[HSE06-D3//r2SCAN+rVV10] SnI4 adsorbed on α-cristobalite SiO2(101) with 4.9 × 10¹⁴ single silanols per cm², 0.61 intact molecules per nm² (remark: the same calculation in r2SCAN+rVV10 missed its lab check): adsorption energy (negative if bound) = -0.95 eV
[HSE06-D3//r2SCAN+rVV10] MgCp2 adsorbed on amorphous Al2O3 with 7.2 OH per nm², 0.90 intact molecules per nm² (remark: not checked against measurements; partly dissociated, with a bond stretched by over 18%; one small patch, and a learned potential made the glass; the surface is metastable, as it has a lower form; a bond of the surface opens): adsorption energy (negative if bound) = -1.85 eV
[HSE06-D3//r2SCAN+rVV10] RuO4 on Si(111) whose top Si atoms each carry one CH3, 0.87 intact molecules per nm² (remark: not checked against measurements; the program warned about an electronic state; the gap nearly closes, so it's sensitive to the cell and method; at best metastable, as a reacted form is lower in r2SCAN+rVV10): adsorption energy (negative if bound) = -0.46 eV
[HSE06-D3//r2SCAN+rVV10] TaCl5 adsorbed on hydroxylated monoclinic HfO2(-111), with 2.3 terminal OH, 2.3 bridging OH and 2.3 H2O per nm², coverage 0.76 per nm², intact (remark: not checked against measurements; a bond of the surface opens): adsorption energy (negative if bound) = -2.91 eV
[RPBE//rev-vdW-DF2] MoO2F/Mo(111) (remark: the same calculation in rev-vdW-DF2 missed its lab check): adsorption energy (negative if bound) = -5.15 eV, formation energy (against Mo(s), HF(g), H2O(g) and H2(g)) = -3.79 eV